Calculated properties

Compound & Theory & Remark & Spread (1σ) of the +1/-1 defect transition level over sites [eV] \\
\hline
O-site Cl dopant in low-density a-InGaZnO$_4$ (5.53 g/cc) & HSE06 (relaxed in HSE06) & a learned potential made the glass; not checked against measurements; some of its traps are shallow in r2SCAN, and may ionise in a larger cell & 0.11 \\